Calculated properties

[r²SCAN] cubic Ti2MnRh [Fm-3m]: real part of the dielectric constant at a wavelength of 633 nm = 16, ε_2 at 633 nm = 38
[r²SCAN] tetragonal Mg6InGa [P4/mmm]: real part of the dielectric constant at a wavelength of 633 nm = -29, ε_2 at 633 nm = 17
[r²SCAN] tetragonal Mg4ZrPt15 [P4/mmm]: real part of the dielectric constant at a wavelength of 633 nm = 4.4, ε_2 at 633 nm = 31
[r²SCAN] Ca2Ni3PdAs4 [P-4m2]: real part of the dielectric constant at a wavelength of 633 nm = -7.1, ε_2 at 633 nm = 10
[r²SCAN] Na [P63/mmc]: real part of the dielectric constant at a wavelength of 633 nm = -8.6, ε_2 at 633 nm = 0.58
[r²SCAN] rhombohedral CaSc2Pd4Ga [R-3m]: real part of the dielectric constant at a wavelength of 633 nm = -2.3, ε_2 at 633 nm = 7.8
[r²SCAN] orthorhombic Cu2Au3In [Cmmm]: real part of the dielectric constant at a wavelength of 633 nm = -9.8, ε_2 at 633 nm = 7.2
[r²SCAN] monoclinic Y6TeSe2S3 [C2/m]: real part of the dielectric constant at a wavelength of 633 nm = -6.4, ε_2 at 633 nm = 10